{"compound": "Pd-doped Σ5 (001) twist grain boundary in fcc Rh", "system": "solute at its minimum-energy site, area per solute 0.72 nm²", "method": "DFT-r2SCAN", "shortest Pd-Rh distance from the solute [Å]": 2.75, "Bader charge of the Pd solute [e]": -0.09, "Voronoi volume of the Pd solute [Å³]": 15.6}